Computed values

With MACE-MPA-0 (machine-learned potential), we obtain for rhombohedral Li$_{2}$TaNbO$_{6}$ in R$\bar{3}$, no. 148 a lowest optical phonon at the zone centre (negative if imaginary) of -115.8 cm⁻¹.

With SevenNet-l3i5+D3(BJ) (machine-learned potential), we obtain for Hf2ZrS6 in C2/m a lowest optical phonon at the zone centre (negative if imaginary) of 52.97 cm⁻¹.

Calculations on monoclinic CuGaI$_{4}$ in C2/m, no. 12 with PET-OMat-S+D3(BJ) (machine-learned potential) yield a lowest optical phonon at the zone centre (negative if imaginary) of 34.06 cm⁻¹.

Calculations on trigonal TaNbC in P3m1, no. 156 with DFT-PBEsol yield a lowest optical phonon at the zone centre (negative if imaginary) of 149.0 cm⁻¹.

Calculations on Co6Cu in R-3m with EAM (force field) yield a lowest optical phonon at the zone centre (negative if imaginary) of 53.57 cm⁻¹.

Calculations on orthorhombic TiPdSi$_{2}$ in Pmc2$_{1}$, no. 26 with DFT-PBE yield a lowest optical phonon at the zone centre (negative if imaginary) of 85.80 cm⁻¹.

With MACE-MPA-0 (machine-learned potential), we obtain for tetragonal NiCuAl$_{2}$ in P4/mmm, no. 123 a lowest optical phonon at the zone centre (negative if imaginary) of 133.7 cm⁻¹.

Calculations on hexagonal Ta$_{2}$CSe in P$\bar{6}$m2, no. 187 with SevenNet-0 (machine-learned potential) yield a lowest optical phonon at the zone centre (negative if imaginary) of 75.10 cm⁻¹.

With SevenNet-l3i5 (machine-learned potential), we obtain for orthorhombic In$_{2}$AlAs$_{2}$Sb in Imm2, no. 44 a lowest optical phonon at the zone centre (negative if imaginary) of 43.36 cm⁻¹.

Calculations on trigonal Li$_{2}$ZnSi$_{3}$ in P3m1, no. 156 with MACE-MPA-0 (machine-learned potential) yield a lowest optical phonon at the zone centre (negative if imaginary) of 124.2 cm⁻¹.

Calculations on monoclinic In$_{2}$AlPAs$_{2}$ in Cm, no. 8 with DFT-PBE yield a lowest optical phonon at the zone centre (negative if imaginary) of 58.71 cm⁻¹.

Calculations on rhombohedral InGa$_{3}$AlP$_{5}$ in R3m, no. 160 with DFT-PBEsol yield a lowest optical phonon at the zone centre (negative if imaginary) of 46.53 cm⁻¹.

With PET-OMAD-S (machine-learned potential), we obtain for Si3C2Ge in C2221 a lowest optical phonon at the zone centre (negative if imaginary) of 149.9 cm⁻¹.

Calculations on hexagonal Sr$_{2}$AgAuBi$_{2}$ in P$\bar{6}$m2, no. 187 with DFT-PBE yield a lowest optical phonon at the zone centre (negative if imaginary) of -27.01 cm⁻¹.

Calculations on hexagonal HfMoN$_{2}$ in P$\bar{6}$m2, no. 187 with MACE-MPA-0 (machine-learned potential) yield a lowest optical phonon at the zone centre (negative if imaginary) of 139.4 cm⁻¹.

With Stillinger-Weber (force field), we obtain for rhombohedral Hg$_{2}$Zn$_{3}$S$_{5}$ in R3m, no. 160 a lowest optical phonon at the zone centre (negative if imaginary) of 38.81 cm⁻¹.